| Formula | Symmetry | Theory | Result |
|---|---|---|---|
| TiReSi$_4$(101) | P4/mmm | r²SCAN | vacuum work function 4.84 eV |
| Rb$_2$AgTaO$_4$(100) | P4/mmm | r²SCAN | ionization potential 3.06 eV |
| Mg5ZnO6 | C2/m | r²SCAN | total magnetic moment per atom 0.00 μ_B/atom |
| TmAl$_2$Ge$_2$ | P$\bar{3}$m1 | r²SCAN | density ρ 6.07 g/cm³; energy relative to competing phases -6 meV atom⁻¹; density of states at the Fermi level 0.26 per eV per atom |
| ZnBeO2 | Pna21 | HSE | theoretical minimum vertical gap between the valence and conduction bands 4.76 eV |
| CaPb$_2$Bi$_2$ | R$\bar{3}$m | r²SCAN | formation energy from the elements -0.39 eV atom⁻¹ |
| rubidium niobate | P4$_2$/m | HSE | theoretical minimum vertical gap between the valence and conduction bands 4.20 eV |
| TlBiO$_3$ | Pca2$_1$ | r²SCAN+rVV10 | cell volume per atom 16.0 Å³ per atom |
| LaAl$_3$C$_3$ | P6$_3$/mmc | r²SCAN+rVV10 | cell volume per atom 13.4 Å³ per atom |
| Ni$_7$Si | P4$_3$32 | r²SCAN | maximum local magnetic moment 0.61 μB; J$_s$ 0.45 T; magnitude of the spin polarisation P at the Fermi energy 67 %; E(lowest non-FM order) − E(FM) 8 meV per magnetic atom |
| TaAgAl | P2/m | r²SCAN | cell volume per atom 16.8 Å³ per atom |
| chalcopyrite lithium gallium ditelluride(110) | - | r²SCAN+rVV10 | ionization potential 5.81 eV |